DFT results

crystal  symmetry  case  functional  remark  result
ion-pair process e⁻ + SeCl(NiPr2)(g) → SeCl⁻(g) + NiPr2⁺(g, rearranged) + e⁻  -  -  B2GP-PLYP-D3(BJ)//ωB97X-D3(BJ)  not checked against measurements  thermodynamic threshold (T = 0 K) 4.59 eV
reaction Rh(C2H4)2(acac)* → Rh(C2H4)2* + acac* on Rh(111) precovered with 10.2 H per nm²  -  1.57 nm² cell, acac: acetylacetonate  r2SCAN+rVV10//rev-vdW-DF2  the same calculation in rev-vdW-DF2 missed its lab check on clean surfaces' barriers; the slab's lower magnetic state isn't used  intrinsic activation energy of the surface step, from the adsorbed reactant 0.59 eV; TS energy shift, covered minus clean surface, gas-referenced 0.40 eV
hydrogen-terminated germanium (111) with one Ge-H bond per top-layer atom  -  etch step (*Ge)2Ge(OH)2 + H2O(g) + H2O(g) → (*Ge)Ge(OH)3 + *GeH + H2O(g) (H2O breaking the Ge-Ge back bond, with a second H2O as the proton's relay; once the site has reacted with 1 H2O), cell area 1.25 nm²  r2SCAN+rVV10  its k-points omit Γ, so the gap may be too wide  highest occupied level of the slab relative to the vacuum level before reaction -4.83 eV; energy of the lowest unoccupied state of the initial slab, referenced to vacuum -3.28 eV; highest occupied energy level of the slab relative to vacuum after the reaction step and removal of any gaseous product -4.80 eV
the reaction H2* → 2 H* on Al-terminated Al3Ta(110) precovered with 2.9 I per nm²  -  1.4 nm² cell  r2SCAN+rVV10//rev-vdW-DF2  not checked against measurements  ΔE_rxn (species adsorbed separately) -0.63 eV
hexagonal La2O3  P-3m1, trigonal  Ge–vacancy defect pair (Ge_La–V_O), net charge +3, on 6-fold O (O–La distance 2.73 Å) and 4-fold O (O–La distances 2.37 to 2.45 Å) sites  DFT (r2SCAN)  such values missed their lab check  O 1s binding energy shift relative to defect-free bulk in the initial-state approximation (single atom 1.5 Å from the defect centre) 0.28 eV; O 1s binding energy shift relative to defect-free bulk in the initial-state approximation (single atom 2.3 Å from the defect centre) 1.25 eV; O 1s binding energy shift relative to defect-free bulk in the initial-state approximation (single atom 3.1 Å from the defect centre) 1.26 eV; O 1s binding energy shift relative to defect-free bulk in the initial-state approximation (single atom 3.8 Å from the defect centre) 0.31 eV; O 1s binding energy shift relative to defect-free bulk in the initial-state approximation (single atom 4.3 Å from the defect centre) 0.47 eV; O 1s binding energy shift relative to defect-free bulk in the initial-state approximation (single atom 4.6 Å from the defect centre) 1.20 eV
3.7 I/nm² adsorbed on the initially bare 4H-SiC (11-20) surface  -  reaction 1/2 I2(g) → I(surface), 1.07 nm² supercell  HSE06//r2SCAN+rVV10  r2SCAN+rVV10 missed its lab check on metals  average reaction energy from zero to this coverage -1.27 eV; average ΔE of reaction over the coverage range from 1.9 per nm² to the present coverage -1.24 eV
additional germanium atom in the amorphous Zr2Al2O7 matrix  -  Fermi energy at midgap  PBEsol on r2SCAN geometries  not checked against measurements; a learned potential made the glass  most stable charge state 2 e
non-crystalline In–Ga–Zn oxide with [In]:[Ga]:[Zn] = 2:2:1  -  O atom (of a hydroxyl; neighbours Ga at 1.93 Å (which has 4 O), Zn at 2.05 Å (4 O), In at 2.24 Å (6 O); H at 0.980 Å; 0.98 Å from the defect) at interstitial H (charge +1; as a hydroxyl; nearest metals Ga at 2.4 Å, Zn at 2.6 Å, In at 2.7 Å, Ga at 2.8 Å and In at 2.9 Å), broadened by 1 eV, energy scale aligned to the experimental peak of ZnO  r2SCAN with a full core hole  such values missed their lab check; a learned potential made the glass  photon energy at which the O K-edge absorption cross section first reaches 0.25 Mb 534.47 eV; E_centroid (O K-edge XAS, 528–548 eV) 539.52 eV; photon energy hν of the single maximum in the O K-edge photoabsorption cross-section 538.2 eV
a-In-Zn-O (cation ratio In:Zn = 2:1)  -  In atom (neighbours O at 2.16, 2.23, 2.23, 2.27 and 2.31 Å; H at 1.86 Å; nearest metal Zn at 3.19 Å; 1.86 Å from the defect) at an O vacancy holding two H (charge +2; as one H on metal and a hydroxyl; the missing O was bonded to 2 In and 2 Zn; nearest metals Zn at 2.2 Å, In at 2.2 Å, Zn at 2.3 Å, In at 2.6 Å and In at 2.9 Å)  LAK on r2SCAN geometries  such values missed their lab check, which had only other elements; a learned potential made the glass; includes a lasting rearrangement of the glass  ¹¹⁵In quadrupolar coupling constant C_Q -180 MHz; quadrupolar asymmetry parameter η_Q 0.83
a-In-Ga-O (cation ratio In:Ga = 3:1)  -  O atom (bonded to 4 In; 3.82 Å from the defect) at interstitial H (charge -1; as a hydroxyl; nearest metals In at 2.6 Å, In at 2.6 Å, In at 3.0 Å, In at 3.0 Å and Ga at 3.2 Å)  HSE06 on r2SCAN geometries  such values missed their lab check; a learned potential made the glass; it may ionize in a larger cell; metals trap two of the electrons, and in HSE06 such forms are almost never as stable as charge +1; includes a lasting rearrangement of the glass  oxygen-17 quadrupolar coupling C_Q -1.27 MHz
F⁻-mediated splitting of Si(OSiH3)3-OH (SiO2 model cluster) at its Si–O bond under aqueous conditions  -  with 3 extra explicit water molecules and 1 M etchant, via an associative route  ωB97M-V/C-PCM//B3LYP-D4  this method missed its lab check  product-complex free energy at 25 °C, referenced to the free reactants 84.0 kJ mol⁻¹
the reaction ScCp2* + AlH3Cl* → ScHCp2* + AlH2Cl* on Al/Sc-terminated Al3Sc(111)  -  -  harmonic transition-state theory on r2SCAN+rVV10//rev-vdW-DF2  the same calculation in rev-vdW-DF2 missed its lab check on barriers; an adsorbate's ring lies on the surface, and has nearly left its metal; only an estimate, as no saddle converged  base-10 logarithm of the per-site reverse rate constant in s⁻¹ at 300 °C and unit coverages 8.3
non-crystalline In–Ga–Zn oxide with [In]:[Ga]:[Zn] = 1:4:1  -  Ga atom (neighbours O at 1.81, 1.85, 1.86 and 1.89 Å; nearest metal In at 2.94 Å; 2.14 Å from the defect) at an O vacancy (charge +2; the missing O was bonded to 2 Ga and 1 Zn; nearest metals Ga at 2.1 Å, Ga at 2.4 Å, Ga at 2.8 Å, Ga at 3.0 Å and Zn at 3.2 Å)  r2SCAN ΔSCF  not checked against measurements; a learned potential made the glass; without the cell's charged background, about 0.2 eV higher per unit of positive charge  Ga 2p BE shift vs. mean Ga BE of the defect-free film 0.34 eV
non-crystalline In–Ga–Zn oxide with [In]:[Ga]:[Zn] = 2:3:1  -  Ga atom (bonded to 5 O; to 4 O without the defect; 3.22 Å from the defect) at interstitial H (charge -1; as H on metal; nearest metals In at 1.8 Å, Ga at 1.9 Å, In at 2.5 Å, Zn at 2.6 Å and In at 3.2 Å)  LAK on r2SCAN geometries  such values missed their lab check; a learned potential made the glass; usually not the lowest form at this charge  C_Q(⁷¹Ga) 11.3 MHz
Ta(110) with 3.3 F per nm² on its terrace  -  etch step *TaF2 + *F → TaF3(g) (the Ta is an adatom, and takes F from the terrace), 1.23 nm² cell  r2SCAN+rVV10  a structure isn't fully relaxed  zero-point vibrational energy correction to the reaction energy, final state the separated products -0.03 eV
uncovered Ru(0001) substrate  -  one impact of a neutral 75 eV Ar atom, 0 K slab, normal-incidence trajectory whose line lies 0.77 Å from one Ru at the top and 1.30 Å from another Ru 2.0 Å under the top, taken at the projectile's force maximum  r2SCAN+rVV10 on r2SCAN geometries  not checked against measurements; one trajectory, not a mean  potential energy U, with U = 0 for the slab at rest and the projectile infinitely far away 37.21 eV
theta-Al2O3  C2/m  Hf on Al's site next to interstitial H, charge +1, spin 1/2, on the Al site with 6 O at a mean 1.93 Å, about Cs symmetry, nucleus: Hf with 6 O at 2.02 to 2.22 Å and 1 H at 2.48 Å, part of the defect, 2.48 Å from the atom with the most spin  r2SCAN on HSE06 geometries  hardly checked against measurements for such a metal; this charge is never the stable one; the orbital term is left out, and may be large; the isotropic part lacks core polarization  ¹⁷⁷Hf Fermi contact hyperfine interaction 114 MHz; ¹⁷⁷Hf anisotropic hyperfine parameter b (A∥ = a + 2b) 6.42 MHz
Nb4N3  I4/mmm  interstitial F, another low site, F next to 6 Nb and 12 N, 2.07 Å from the nearest ideal Nb site  DFT (r2SCAN)  not checked against measurements; the lowest interstitial has a host atom off its site, which may take a high barrier to reach  relative energy E_rel with respect to the site most favoured by r2SCAN (F with 6 Nb and 6 N neighbours, host N pushed off its lattice site, no zero-point correction) 0.14 eV
subsurface O interstitial in RuAl(110) (Al/Ru termination)  -  O coverage 5.3 atoms/nm² (4 per cell), most weakly bound atom at its most stable subsurface site within 2.15 Å of the surface, the rest staying adsorbed  rev-vdW-DF2  -  vertical position of O above the clean surface's outermost atoms -0.74 Å; O–Al nearest-neighbour distance 1.87 Å; O–Ru nearest-neighbour distance 2.15 Å; distance between O and its nearest O neighbour in the adsorbed layer 2.70 Å; net Bader charge of O -1.36 e
2H-MoTe2 (P63/mmc) with S on 6.25% of the Te sites (1.6×10²¹ cm⁻³)  -  bulk layered crystal, periodic array of neutral dopants, at the undoped r2SCAN+rVV10 lattice, no spin-orbit coupling  HSE06 on r2SCAN+rVV10 geometries  not checked against measurements  doping-induced valence band edge shift (aligned at the host cores) 0.064 eV; fraction of spectral weight preserved at the valence band edge 93 %; S contribution to the valence band maximum 3.8 %
amorphous Ga-Zn oxide (Ga:Zn = 1:1)  -  Zn atom (bonded to 4 O; 2.52 Å from the defect) at interstitial H (charge -1; as a hydroxyl; nearest metals Zn at 2.5 Å, Ga at 2.6 Å, Ga at 2.6 Å, Zn at 2.7 Å and Zn at 2.9 Å)  HSE06 on r2SCAN geometries  such values missed their lab check; a learned potential made the glass; metals trap two of the electrons  electric quadrupole interaction constant C_Q(⁶⁷Zn) 18.6 MHz
adsorbate-free Al (111) facet  -  C atom (in C3H9Pt; bonded to 3 H and Pt; C-Pt 2.13 Å; one of 2 alike) of reacted Pt(MeCp)Me3 (split into C3H9Pt (on Al) and C6H7 (on Al)), adsorption density 0.91 nm⁻²  RPBE ΔSCF on r2SCAN+rVV10 geometries  not checked against measurements; other products may be lower  C 1s binding energy plus the adsorbate-free surface's work function, minus the 1s binding energy of C bonded to 3 H and Pt in gas-phase Pt(MeCp)Me3 -1.80 eV
FE Hf0.5Zr0.5O2(111) (Pca2_1) between (111)-oriented rhodium plates with no voltage across them  -  6 cation planes thick, ordered alloy, fcc Rh strained to fit the film, abrupt single-domain model, polarization counted from cubic fluorite, with 1/2 O added and 1/2 H added for each outermost cation at its top interface, polarized away from the top interface  TASK on r2SCAN+rVV10 geometries  not checked against measurements  E_⊥ in the film (normal to the film plane, negative if opposing P) -0.5 MV/cm
SOCl2 on clean monoclinic HfO2(-111)  -  molecular adsorbate, areal density 0.76 nm⁻²  r2SCAN+rVV10  not checked against measurements; partly dissociated, with a bond stretched by over 18%; at best metastable, as a reacted form is lower in r2SCAN+rVV10  adsorbate binding energy E_b (more negative = stronger binding) -2.15 eV